Calculated properties

[r²SCAN] GaInBa3Ge2 (space group Imm2): rigidity modulus = 22.3 GPa, Young's modulus E = 55.2 GPa, Poisson's ratio = 0.24, density ρ = 5.34 g/cm3, bulk modulus under hydrostatic loading = 35.2 GPa, universal anisotropy = 0.42
[r2SCAN+rVV10] In2Se5 (space group C2/m): rigidity modulus = 13.1 GPa, Young's modulus E = 32.9 GPa, Poisson's ratio = 0.26, density ρ = 5.44 g/cm3, bulk modulus under hydrostatic loading = 20.5 GPa, universal anisotropy = 1.6
[r²SCAN] V2BaTeO8 (space group P2_1/c): rigidity modulus = 21.5 GPa, Young's modulus E = 54.9 GPa, Poisson's ratio = 0.27, density ρ = 4.55 g/cm3, bulk modulus under hydrostatic loading = 38.1 GPa, universal anisotropy = 0.97
[r²SCAN] AuPtPd2Sc4 (space group R-3m): rigidity modulus = 41.8 GPa, Young's modulus E = 113 GPa, Poisson's ratio = 0.35, density ρ = 8.95 g/cm3, bulk modulus under hydrostatic loading = 127 GPa, universal anisotropy = 0.03